DFT results

Formula  Space group  Theory  Result
Mg2AlSi (magnesium aluminum silicide)  P2_1/m  r2SCAN  imaginary part of the interband dielectric function at 0.5 eV 34; imaginary part of the interband dielectric function at 0.75 eV 29; imaginary part of the interband dielectric function at 1 eV 31; imaginary part of the interband dielectric function at 1.25 eV 33; imaginary part of the interband dielectric function at 1.5 eV 34; imaginary part of the interband dielectric function at 2 eV 39
Mg4In5  I4/mmm  r2SCAN  imaginary part of the interband dielectric function at 0.5 eV 150; imaginary part of the interband dielectric function at 0.75 eV 107; imaginary part of the interband dielectric function at 1 eV 81; imaginary part of the interband dielectric function at 1.25 eV 60; imaginary part of the interband dielectric function at 1.5 eV 35; imaginary part of the interband dielectric function at 2 eV 15
ScRu4Ga3  Pmmm  r2SCAN  imaginary part of the interband dielectric function at 0.5 eV 88; imaginary part of the interband dielectric function at 0.75 eV 54; imaginary part of the interband dielectric function at 1 eV 28; imaginary part of the interband dielectric function at 1.25 eV 18; imaginary part of the interband dielectric function at 1.5 eV 11; imaginary part of the interband dielectric function at 2 eV 8.5
LaZn2Al3 intermetallic  P6/mmm  r2SCAN  imaginary part of the interband dielectric function at 0.5 eV 55; imaginary part of the interband dielectric function at 0.75 eV 42; imaginary part of the interband dielectric function at 1 eV 37; imaginary part of the interband dielectric function at 1.25 eV 41; imaginary part of the interband dielectric function at 1.5 eV 33; imaginary part of the interband dielectric function at 2 eV 23
RhPtGaAl intermetallic  P4mm  r2SCAN  imaginary part of the interband dielectric function at 3 eV 9.7; imaginary part of the interband dielectric function at 5 eV 6.4
TiTaMo6 intermetallic  P4/mmm  r2SCAN  imaginary part of the interband dielectric function at 3 eV 21; imaginary part of the interband dielectric function at 5 eV 20
Ba2Ni4Ga3Ge (barium nickel gallium germanide)  P-4m2  r2SCAN  imaginary part of the interband dielectric function at 3 eV 6.8; imaginary part of the interband dielectric function at 5 eV 5.3
TaSrTeO6  P-31c  r2SCAN  imaginary part of the interband dielectric function at 3 eV 2.0; imaginary part of the interband dielectric function at 5 eV 1.2
B2 ZnMn  Pm-3m  r2SCAN  imaginary part of the interband dielectric function at 0.5 eV 21; imaginary part of the interband dielectric function at 0.75 eV 15; imaginary part of the interband dielectric function at 1 eV 13; imaginary part of the interband dielectric function at 1.25 eV 13; imaginary part of the interband dielectric function at 1.5 eV 33; imaginary part of the interband dielectric function at 2 eV 12
TbGa intermetallic  Cmcm  r2SCAN  imaginary part of the interband dielectric function at 0.5 eV 28; imaginary part of the interband dielectric function at 0.75 eV 28; imaginary part of the interband dielectric function at 1 eV 23; imaginary part of the interband dielectric function at 1.25 eV 19; imaginary part of the interband dielectric function at 1.5 eV 17; imaginary part of the interband dielectric function at 2 eV 15
Rh6IrAl intermetallic  P4/mmm  r2SCAN  imaginary part of the interband dielectric function at 0.5 eV 139; imaginary part of the interband dielectric function at 0.75 eV 97; imaginary part of the interband dielectric function at 1 eV 87; imaginary part of the interband dielectric function at 1.25 eV 88; imaginary part of the interband dielectric function at 1.5 eV 65; imaginary part of the interband dielectric function at 2 eV 35
Dy3InC (dysprosium indium carbide)  Pm-3m  r2SCAN  imaginary part of the interband dielectric function at 3 eV 16; imaginary part of the interband dielectric function at 5 eV 6.5
Rh6IrCu intermetallic  P4/mmm  r2SCAN  imaginary part of the interband dielectric function at 3 eV 16; imaginary part of the interband dielectric function at 5 eV 4.6
LaMg2Rh2 intermetallic  P4/mbm  r2SCAN  imaginary part of the interband dielectric function at 0.5 eV 20; imaginary part of the interband dielectric function at 0.75 eV 16; imaginary part of the interband dielectric function at 1 eV 19; imaginary part of the interband dielectric function at 1.25 eV 24; imaginary part of the interband dielectric function at 1.5 eV 24; imaginary part of the interband dielectric function at 2 eV 22
G-phase Ni16Hf6Si7  -  r2SCAN  imaginary part of the interband dielectric function at 0.5 eV 104; imaginary part of the interband dielectric function at 0.75 eV 56; imaginary part of the interband dielectric function at 1 eV 44; imaginary part of the interband dielectric function at 1.25 eV 21; imaginary part of the interband dielectric function at 1.5 eV 19; imaginary part of the interband dielectric function at 2 eV 25
Nb2NiRh intermetallic  I4/mmm  r2SCAN  imaginary part of the interband dielectric function at 0.5 eV 74; imaginary part of the interband dielectric function at 0.75 eV 43; imaginary part of the interband dielectric function at 1 eV 42; imaginary part of the interband dielectric function at 1.25 eV 43; imaginary part of the interband dielectric function at 1.5 eV 48; imaginary part of the interband dielectric function at 2 eV 31